First-principles data

With transition-state theory on rev-vdW-DF2//r²SCAN+rVV10, we obtain for the reaction O-H* + HfCp2Cl2 → O-Hf(C5H5)2Cl* + HCl (HfCp2Cl2 = dichlorobis(cyclopentadienyl)hafnium) at a full inhibitor layer of bis(dimethylamino)dimethylsilane (bound by SiMe2(NMe2)2 + H* → SiC4H12N* + C2H7N; 2.1 per nm²) on amorphous SiO₂ with 4.1 OH/nm² (1.45 nm² cell, gas at 10 Pa) (remark: not checked against measurements; an unconfirmed saddle; one patch of a glass that a learned potential made; the slab has a lower form; with estimated vibrations) a log10(net TOF / s⁻¹) at 150 °C, without competing reactions of -16.0, a log10(net TOF / s⁻¹) at 250 °C, without competing reactions of -13.5 and a log10(net TOF / s⁻¹) at 350 °C, without competing reactions of -11.9.